Calculations on NaTl3Nb4O9(PO4)2 (Ama2) with DFT (r2SCAN) yield an energy spacing of the two uppermost valence bands of 0.00 eV. Calculations on orthorhombic Y₃ReB₇ (#63) with DFT (r2SCAN) yield a mean Bader atomic volume of yttrium of 13.7 Å³, a mean Bader atomic volume of rhenium of 15.1 Å³ and a mean Bader atomic volume of boron of 10.7 Å³.